Simulation summary

Task: estimate the rSCAN result for orthorhombic Y3TaO7 (Cmcm, No. 63).
Answer: theoretical band gap 4.07 eV